Computed values

According to DFT-r2SCAN, La-doped wurtzite Al0.75Sc0.25N with La on 16.7% of cation sites ((0001) film, -3% epitaxial strain, one Al28Sc12La8N48 SQS supercell, single-domain state) (remark: the same calculation in r2SCAN+rVV10 missed its lab check) has a piezoelectric constant d33,f of a clamped film (along its normal) of 4.37 pm/V.

According to DFT-PBEsol, polar orthorhombic (Pca21) Hf0.5Zr0.5O2 with La on 6.25% of the cation sites and compensating vacancies on 1.56% of the O sites ((001) thin film under -3% epitaxial strain, equal biaxial, one Hf15Zr15La2O63 SQS supercell, single-domain, Cartesian 1 along the longest lattice vector of the polar cell, 3 along +P with fluorite as the zero of polarization) (remark: not checked against measurements; functionals disagree widely) has a piezoelectric constant d33,f of a clamped film (along its normal) of -1.15 pm/V.

At the DFT (LDA) level, In-doped wurtzite GaN with In on 16.7% of cation sites ((0001) film, +1% epitaxial strain, one Ga40In8N48 SQS supercell, single-domain state) (remark: the same calculation in r2SCAN+rVV10 missed its lab check) shows a piezoelectric constant d33,f of a clamped film (along its normal) of 2.94 pm/V.

According to r²SCAN+rVV10, wurtzite AlN co-doped with Mg (8.33% of cation sites) and Ti (8.33% of cation sites) ((0001) film, +3% epitaxial strain, one Al40Mg4Ti4N48 SQS supercell, single-domain state) (remark: this method missed its lab check) has a piezoelectric constant d33,f of a clamped film (along its normal) of 12.34 pm/V.